Computed values

Calculations on CH3CH2I* decomposition to CH3CHI* and H* on the (111) face of iridium carrying 3.1 acetylacetonate groups per square nanometer (1.61 nm² cell, acac: acetylacetonate) with RPBE//rev-vdW-DF2 (remark: the layer has a lower arrangement that the search missed; the layer rearranges into a higher form than its reference, and a lower one may exist; the search may have missed a lower arrangement of the layer; the reactant is unbound in this method, so this means little) yield an energy barrier for the surface reaction from the adsorbed initial state of 3.39 eV.